Calculated properties

| Compound | Theory | Log10 of the gate leakage [A/cm²] |
|---|---|---|
| MoC/HfO₂ (2.8 nm)/SiO₂ (0.7 nm) stack with 1 Al in the cap plane, 3 vacancies in the oxygen plane and 4 vacancies in the contact plane | Tsu-Esaki tunnelling with the PBEsol/HSE06 barrier and PBEsol band mass | -12.1 |
| WC/HfO₂/SiO₂ stack (t_HfO₂ = 2.4 nm, t_SiO₂ = 0.7 nm) with 1 cap-plane Sc and 3 oxygen-plane N atoms | Tsu-Esaki tunnelling with the PBEsol/HSE06 barrier and PBEsol band mass | -6.91 |
| HKMG stack (HfN gate, 2.4 nm HfO₂ HK, 0.5 nm SiO₂ IL, O plane containing 2 N) | Tsu-Esaki tunnelling with the PBEsol/HSE06 barrier and PBEsol band mass | -3.64 |
| TiC on 2.5 nm HfO2 and 0.7 nm SiO2, oxygen plane with 2 N, contact plane with 4 Ga | Tsu-Esaki tunnelling with the PBEsol/HSE06 barrier and PBEsol band mass | -7.51 |
| TaC/HfO₂ (2.5 nm)/SiO₂ (0.5 nm) with 3 N in the oxygen plane and 2 Hf in the contact plane | Tsu-Esaki tunnelling with the PBEsol/HSE06 barrier and PBEsol band mass | -4.12 |
| ZrN-gated HfO₂/SiO₂ bilayer (2.3 nm/0.7 nm) containing 2 cap-plane Al and 3 second-plane O atoms plus 3 oxygen-plane and 4 contact-plane vacancies | Tsu-Esaki tunnelling with the PBEsol/HSE06 barrier and PBEsol band mass | -4.95 |
| TiN gate on the HfO₂/SiO₂ dielectric bilayer (2.1 nm/0.4 nm) with 3 O-plane and 4 contact-plane sites unoccupied and a cap plane containing 2 aluminum and 1 zirconium atoms | Tsu-Esaki tunnelling with the PBEsol/HSE06 barrier and PBEsol band mass | -11.0 |